Calculated properties

When orthorhombic Sn2GePb [Pmm2, no. 25] is calculated with SCAN, the enthalpy of formation is 0.10 eV atom⁻¹.
When tetragonal VTaC2 [P4/mmm, no. 123] is calculated with r²SCAN, the enthalpy of formation is -0.60 eV atom⁻¹.
We ran GGA-PBEsol on a sheet of GeAsSe and found that its enthalpy of formation is -0.11 eV atom⁻¹.
We ran GGA-PBEsol on orthorhombic LaYAl2O6 [Imm2, no. 44] and found that its enthalpy of formation is -3.39 eV atom⁻¹.
We ran MACE-MPA-0 (machine-learned potential) on tetragonal TiCo2Ta [P4/mmm, no. 123] (remark: not the ground state) and found that its enthalpy of formation is -0.24 eV atom⁻¹.
In experiments on LiBr (Fm-3m), the formation enthalpy is -83.7 kcal/mol (single crystal, 298 K). We ran GGA-PBE on rock-salt LiBr and found that its enthalpy of formation is -1.73 eV atom⁻¹.
We ran PET-OMat-S (machine-learned potential) on rhombohedral Ni3Cu3Sn2 [R-3m, no. 166] and found that its enthalpy of formation is -0.06 eV atom⁻¹.
We ran SevenNet-0 (machine-learned potential) on GaAlSe3 [C2/m] and found that its enthalpy of formation is -0.66 eV atom⁻¹.
We ran SevenNet-0 (machine-learned potential) on monoclinic PtCu3Al8 [C2, no. 5] and found that its enthalpy of formation is -0.34 eV atom⁻¹.
When Cs2Zn3N2O [P6/mmm] is calculated with PBE+D3(BJ) (remark: doubtful: it includes the strain energy of another functional's geometry), the enthalpy of formation is 0.07 eV atom⁻¹.
We ran rev-vdW-DF2 on orthorhombic ordered Ge0.25Si0.75C [Pmm2, no. 25] and found that its enthalpy of formation is 0.43 eV atom⁻¹.
When PbO (red, II, P4/nmm) is measured, the formation enthalpy is -52.4 kcal/mol, or -1.136 eV/atom. We ran rev-vdW-DF2 on orthorhombic PbO [Cmce, no. 64] and found that its enthalpy of formation is -1.22 eV atom⁻¹.
When CsCl-type MgPd [Pm-3m, no. 221] is calculated with SevenNet-l3i5 (machine-learned potential), the enthalpy of formation is -0.73 eV atom⁻¹.
When orthorhombic ordered In0.25Ga0.25Al0.5N [Pmm2, no. 25] is calculated with MACE-MPA-0+D3(BJ) (machine-learned potential), the enthalpy of formation is -0.91 eV atom⁻¹.
We ran PET-OMAD-S (machine-learned potential) on TaNb3N4 [Pmm2] and found that its enthalpy of formation is -1.33 eV atom⁻¹.
When trigonal TaSi2CGe2 [P3m1, no. 156] is calculated with r²SCAN (remark: doubtful: it includes the strain energy of another functional's geometry), the enthalpy of formation is 0.34 eV atom⁻¹.